PtCu$_{3}$Al$_{3}$ [R3m], point defect $\mathrm{Hg_{Al}}$ (next to 9 Al and 3 Pt), 1 in 12
functional: PET-MAD-S 1.6 (machine-learned potential)
substitution energy: 1.52 eV

A15 Nb$_{3}$Sn [Pm$\bar{3}$n], point defect $\mathrm{Sr_{Nb}}$, 1 in 24
functional: DFT (r2SCAN)
substitution energy: 2.99 eV

NbRhAs2 [Pnma], Au substituting for Rh, 1 in 8
functional: hybrid DFT (HSE06)
substitution energy: 1.65 eV

TaWMoP$_{3}$ [R3], point defect $\mathrm{Cr_{W}}$, 1 in 4
functional: MACE-MPA-0 (machine-learned potential)
substitution energy: 0.04 eV

pyrite-type PbO$_{2}$, point defect $\mathrm{Sn_{Pb}}$, 1 in 16
functional: vdW-DF-cx
remark: doubtful: it includes the strain energy of another functional's geometry
substitution energy: -2.26 eV

Au$_{6}$Ag$_{2}$Zn$_{3}$ [C2/m], point defect $\mathrm{Hg_{Ag}}$, 1 in 6
functional: r2SCAN+SOC
remark: doubtful: it includes the strain energy of another functional's geometry
substitution energy: 0.31 eV

BaRhSbO$_{6}$ [P312], point defect $\mathrm{Pd_{Rh}}$, 1 in 6
functional: DFT (r2SCAN)
substitution energy: 1.30 eV

HfTi$_{2}$N [Cmmm], point defect $\mathrm{Si_{Ti}}$, 1 in 18
functional: DFT-PBEsol
substitution energy: 1.41 eV